Simulation summary

Compound & Symmetry & Case & Method & Mean distance to the nearest neighbour [Å] & Distance between the film's outermost nuclei [Å] & Shortest distance between two atoms [Å] \\
\hline
(11-20) trigonal PdAu$_{3}$In$_{3}$Sn$_{3}$ surface & P3m1 & 8.9 Å thick layer & r²SCAN & 2.747 & 7.041 & 2.632 \\